Crystal & Symmetry & System & Method & Result \\
\hline
W2N (ditungsten nitride) & P63/mmc & - & LDA & D(E) averaged from about 0.2 eV below to about 0.2 eV above E_F 0.640 states/eV per atom \\
RhIrScSi2 & I-4m2 & - & r2SCAN-L & D(E) averaged from about 0.2 eV below to about 0.2 eV above E_F 0.401 states/eV per atom \\
Mg4PdGa & I422 & - & r2SCAN & D(E) averaged from about 0.2 eV below to about 0.2 eV above E_F 0.314 states/eV per atom \\
HfNbB2 & Amm2 & - & LDA & D(E) averaged from about 0.2 eV below to about 0.2 eV above E_F 0.350 states/eV per atom; average Fermi velocity 5.061 10⁵ m/s \\
MgGeN2 (magnesium germanium nitride) & P63/mmc & using the FeGeN2 cell parameters & r2SCAN & D(E) averaged from about 0.2 eV below to about 0.2 eV above E_F 0.582 states/eV per atom \\
ordered Ti2Mo0.5W0.5C2 & Pm & under biaxial strain of +1.5% in the (001) plane & PBEsol & D(E) averaged from about 0.2 eV below to about 0.2 eV above E_F 0.437 states/eV per atom; E_strained − E_unstrained 7.140 meV per atom; average in-plane normal stress (+ tensile, − compressive) 6.466 GPa \\
NbCo5 & F-43m & at 6 GPa & WC & D(E) averaged from about 0.2 eV below to about 0.2 eV above E_F 1.635 states/eV per atom; near-E_F spin polarization -67.46 %; max. atomic spin moment m_s 1.580 μB \\
Rh2GaB2 & I4/mmm & - & vdW-DF-C09 & D(E) averaged from about 0.2 eV below to about 0.2 eV above E_F 0.327 states/eV per atom \\
NbIr & Cmcm & - & PBEsol & D(E) averaged from about 0.2 eV below to about 0.2 eV above E_F 0.723 states/eV per atom; average Fermi velocity 4.012 10⁵ m/s; isotropically averaged Drude plasma energy 5.024 eV; orientation-averaged ρλ product 10.07 10⁻¹⁶ Ω m² \\
MoNiO3 & R-3 & under biaxial strain of +2% in the (0001) plane & v2-sregTM & D(E) averaged from about 0.2 eV below to about 0.2 eV above E_F 0.371 states/eV per atom; near-E_F spin polarization 55.69 %; max. atomic spin moment m_s 1.385 μB \\
Ti5Mg & P-6m2 & pressurized to 5 GPa & MS-PBEl & D(E) averaged from about 0.2 eV below to about 0.2 eV above E_F 0.889 states/eV per atom \\
NiTaZrSi3 & Amm2 & - & r2SCAN-L & D(E) averaged from about 0.2 eV below to about 0.2 eV above E_F 0.532 states/eV per atom \\
Al7Ag & Fm-3m & - & HSE06 & D(E) averaged from about 0.2 eV below to about 0.2 eV above E_F 0.288 states/eV per atom \\
TiNiGe & P-62m & - & PBEsol & D(E) averaged from about 0.2 eV below to about 0.2 eV above E_F 0.661 states/eV per atom; shear modulus (VRH average) 86.77 GPa; Hill-averaged Young's modulus 223.5 GPa; elastic modulus C11 272.5 GPa; elastic modulus C12 118.7 GPa; elastic modulus C13 133.9 GPa \\
TaO (tantalum(II) oxide) & R-3m & - & r2SCAN & D(E) averaged from about 0.2 eV below to about 0.2 eV above E_F 0.404 states/eV per atom; average Fermi velocity 8.166 10⁵ m/s \\
phi-AgIn2 & I4/mcm & - & LDA & D(E) averaged from about 0.2 eV below to about 0.2 eV above E_F 0.382 states/eV per atom \\